Calculated properties

r2SCAN on HSE06 geometries gives the scandium-manganese pair (Sc_Ga–Mn_Ga) in GaN (charge -1, spin 5/2, about Cs symmetry, nucleus: Ga with 4 N at 1.90 to 1.97 Å, 3.18 Å from the atom with the most spin, mean of 2 alike) (remark: the isotropic part lacks core polarization; in a test radical the isotropic part was over 25% off the all-electron value) a Fermi contact term for ⁶⁹Ga of 9.31 MHz and a b(⁶⁹Ga) (axial hf term, A∥ = a + 2b) of 0.60 MHz.

PBEsol on HSE06 geometries predicts that the lithium-aluminum pair (Li_Ga–Al_Ga) in beta-Ga₂O₃ (No. 12) (charge +1, spin 3/2, on the Ga site with 4 O at a mean 1.84 Å and the Ga site with 6 O at a mean 2.00 Å, about C1 symmetry, nucleus: Ga with 4 O at 1.82 to 1.89 Å, 3.64 Å from the atom with the most spin) (remark: the ground state is unsure; the isotropic part lacks core polarization) has a Fermi contact term for ⁶⁹Ga of -24.3 MHz and a b(⁶⁹Ga) (axial hf term, A∥ = a + 2b) of 0.46 MHz.

PBEsol on HSE06 geometries predicts that a hafnium dopant on a gallium site (Hf_Ga) in GaP (charge 0, spin 1/2, about D2 symmetry, nucleus: Ga with 4 P at 2.35 to 2.36 Å, 7.74 Å from the atom with the most spin, mean of 4 alike) (remark: the isotropic part lacks core polarization) has a Fermi contact term for ⁶⁹Ga of 11.7 MHz and a b(⁶⁹Ga) (axial hf term, A∥ = a + 2b) of 0.41 MHz.

HSE06 predicts that the vacancy-silicon pair (V_As–Si_Ga) in GaAs (charge +1, spin 1/2, about Cs symmetry, nucleus: Ga with 3 As at 2.49 to 2.59 Å, 3.73 Å from the atom with the most spin, mean of 2 alike) (remark: this charge is never the stable one; the isotropic part lacks core polarization) has a Fermi contact term for ⁶⁹Ga of 267 MHz and a b(⁶⁹Ga) (axial hf term, A∥ = a + 2b) of 9.25 MHz.